| Crystal | Case | Theory | Remark | log10 of the equilibrium fractional coverage of the molecular (non-dissociated) precursor state at 250 °C, ignoring its reactions |
|---|---|---|---|---|
| OH-terminated amorphous SiO<sub>2</sub> (4.1 OH nm⁻²) | HfCl4 adsorbed on a full inhibitor layer of methanesulfonic acid (bound by MeSO3H + OH* → CH3SO3* + H2O; 3.4 per nm²), 1.45 nm² cell, gas at 10 Pa | transition-state theory on HSE06-D3(BJ)//r2SCAN+rVV10 | not checked against measurements; one patch of a glass that a learned potential made; the slab has a lower form; with estimated vibrations | -1.7 |